Computed values

crystal & symmetry & theory & computed electronic band gap [eV] \\
\hline
AlB3N4 & Pmm2 & HSE06@PBE & 4.07 \\